We ran LDA on NbRhNi4 (space group F-43m) and found that its ΔEf is -0.30 eV per atom.
We ran r²SCAN on Zr3ZnPtNiAl3 (space group No. 174) and found that its crystallographic density Dx is 7.325 g/cm3, its mean nearest-neighbour distance is 2.609 Å, its length of lattice vector a is 6.667 Å, its cell parameter along the c axis is 3.969 Å and its average of the 9 shortest interatomic distances from the Zn site is 2.762 Å.
When V2CSe2 (space group No. 166) is calculated with rVV10, the density of states N(E) averaged over approximately EF ± 0.2 eV is 0.313 states/eV per atom, the VRH shear modulus G is 30.05 GPa, the Young's modulus E in the Hill approximation is 78.38 GPa, the elastic constant C11 is 235.5 GPa, the elastic constant C12 is 56.04 GPa and the elastic constant C13 is 22.58 GPa.
We ran LDA on CuSnS3 (copper tin sulfide) (space group No. 148) (-2.25% uniaxial strain along [0001]) (remark: doubtful: it relaxed to a cell whose proportions differ from the given one's by over 8%) and found that its lowest optical phonon frequency at Γ (imaginary shown as negative) is 19.24 1/cm.